Calculated properties

With DFT-r2SCAN, we obtain for orthorhombic K3FrCl4 (Cmmm) a frequency of the lowest Γ-point optical mode (negative values denote imaginary frequencies) of 39.74 cm^-1.

With DFT-HSE06, we obtain for WMoRh2 (P4/mmm) a Debye temperature from elastic constants of 481.0 K.